Calculated properties

thermal, non-plasma ALD of nickel films on Ni(111) from Ni(dmap)2 and O2 in sequence, doses: 10 Pa for 2 s then 100 Pa for 10 s, with 5 s purges, dmap: 1-dimethylamino-2-propoxide / a mean-field microkinetic model on r²SCAN+rVV10//rev-vdW-DF2 (worse than guessing on published processes) (remark: this model missed its lab check; the growth of metal is probably false, as such processes give oxides; the model has no sink for the precursor's carbon, so any that stays limits growth; saturation is unsure, as dense layers rebuild the surface; self-limited growth, with solid NiO favoured) / net Ni loading per cycle at T = 200 °C: 2.9 atoms/nm²
thermal ALD of NiSi on Ni/Si-terminated NiSi(010) (axes b < a < c) from Ni(PF3)4, then SiCl4, then H2, doses: 10 Pa for 2 s then 100 Pa for 10 s then 100 Pa for 10 s, with 5 s purges / a mean-field microkinetic model on rev-vdW-DF2 (worse than guessing on published processes) (remark: this model missed its lab check; no growth of NiSi; that may be false, as this functional puts deposition too far uphill) / net Ni loading per cycle at T = 100 °C: 0.00 atoms/nm² / net Si loading per cycle at T = 100 °C: 0.00 atoms/nm² / net Ni loading per cycle at T = 200 °C: 0.00 atoms/nm² / net Si loading per cycle at T = 200 °C: 0.0055 atoms/nm² / net Ni loading per cycle at T = 300 °C: 0.00 atoms/nm² / net Si loading per cycle at T = 300 °C: 0.00 atoms/nm²